[DFT (r2SCAN)] AlGa2ZnBa [I-4m2]: elastic stiffness C11 = 104 GPa, elastic stiffness C12 = 21.4 GPa, elastic stiffness C13 = 40.9 GPa, elastic stiffness C33 = 86.2 GPa, elastic stiffness C44 = 52.6 GPa, elastic stiffness C66 = 37.2 GPa
[DFT (r2SCAN)] In3Pt4Mg [I4/mmm]: ρλ product along the least favorable axis = 21.0 ×10⁻¹⁶ Ω m²
[DFT (r2SCAN)] Zn2TiMg [P4/mmm]: Ti 3d orbital occupancy per atom = 3.3, centre of gravity of the occupied Ti 3d states with respect to the Fermi energy = -1.59 eV, Zn 3d orbital occupancy per atom = 10, centre of gravity of the occupied Zn 3d states with respect to the Fermi energy = -7.55 eV
[DFT (r2SCAN)] Eu2F5 [C2/c], 151Eu nuclear gamma resonance (NGR) spectrum: isomeric shift of Eu referred to EuF3 = -6.9 mm/s